First-principles data

Task: estimate the perturbation theory (r2SCAN) result for Cu₂MgSnS₄ (I4̄2m).
Answer: ε_inf specified in the AMSET settings 7.7

Q: What does perturbation theory (r2SCAN) give for Tl₃TaSe₄ (I4̄3m)?
A: The ε_inf specified in the AMSET settings is 7.2.

Q: What does perturbation theory (r2SCAN) give for RuSe2 (Pa-3)?
A: The ε_inf specified in the AMSET settings is 16.4.

Task: estimate the perturbation theory (r2SCAN) result for Sr₃TaAs₃O (Pnma).
Answer: ε_inf specified in the AMSET settings 6.7

Q: What does perturbation theory (r2SCAN) give for Ag₂In₂Te₃Se (C2)?
A: The ε_inf specified in the AMSET settings is 9.5.

Task: estimate the perturbation theory (r2SCAN) result for Rb₂Zn₅As₄ (Cmcm).
Answer: ε_inf specified in the AMSET settings 12.0

Q: What does perturbation theory (r2SCAN) give for Ga2SbP (I-42d)?
A: The ε_inf specified in the AMSET settings is 12.2.

Task: estimate the perturbation theory (r2SCAN) result for Al₂Te₂Se (Cc) (temperature: 600, bands: hse06, carriers: electrons, doping: 19).
Answer: ε_inf specified in the AMSET settings 6.4

Q: What does perturbation theory (r2SCAN) give for Ba₃AsP₂ (P6̄2m)?
A: The ε_inf specified in the AMSET settings is 7.1.

Q: What does perturbation theory (r2SCAN) give for Zn2InPN4 (Pmn21)?
A: The ε_inf specified in the AMSET settings is 5.4.

Task: estimate the perturbation theory (r2SCAN) result for ScInSe₂ (R3̄m).
Answer: ε_inf specified in the AMSET settings 10.8

Task: estimate the perturbation theory (r2SCAN) result for Bi₃ScS₆ (R3̄).
Answer: ε_inf specified in the AMSET settings 9.5

Task: estimate the perturbation theory (r2SCAN) result for La(CN₂)F (Cmcm).
Answer: ε_inf specified in the AMSET settings 4.0

Task: estimate the perturbation theory (r2SCAN) result for BiGa2S4 (P4/nnc).
Answer: ε_inf specified in the AMSET settings 6.3

Q: What does perturbation theory (r2SCAN) give for LiGaTeS (Pna21) (temperature: 600, bands: hse06, carriers: electrons, doping: 19)?
A: The ε_inf specified in the AMSET settings is 5.6.

Task: estimate the perturbation theory (r2SCAN) result for AgAl₅Te₈ (P4̄2m).
Answer: ε_inf specified in the AMSET settings 7.3

Q: What does perturbation theory (r2SCAN) give for CsPO3 (P21/c)?
A: The ε_inf specified in the AMSET settings is 2.5.

Q: What does perturbation theory (r2SCAN) give for Ca₃Bi₂Te₆ (R3̄m)?
A: The ε_inf specified in the AMSET settings is 10.9.

Task: estimate the perturbation theory (r2SCAN) result for LiSi2N3 (Cmc21).
Answer: ε_inf specified in the AMSET settings 4.0

Q: What does perturbation theory (r2SCAN) give for LiGaO2 (Pna21)?
A: The ε_inf specified in the AMSET settings is 3.1.

Q: What does perturbation theory (r2SCAN) give for rock salt MgSe?
A: The ε_inf specified in the AMSET settings is 5.8.

Q: What does perturbation theory (r2SCAN) give for Ca3SnSe4 (R-3m) (temperature: 600, bands: hse06, carriers: holes, doping: 19)?
A: The ε_inf specified in the AMSET settings is 6.7.

Q: What does perturbation theory (r2SCAN) give for ordered As₂Te₁.₅Se₁.₅ (R3m)?
A: The ε_inf specified in the AMSET settings is 33.0.

Task: estimate the perturbation theory (r2SCAN) result for Ag2MgGeO4 (I-4).
Answer: ε_inf specified in the AMSET settings 4.1